Q: What does r2SCAN give for Li<sub>4</sub>GaIrO<sub>6</sub> (space group C2)?
A: The electron mass (along b) is 1.1 m_e and the electron mass (along a) is 1.2 m_e.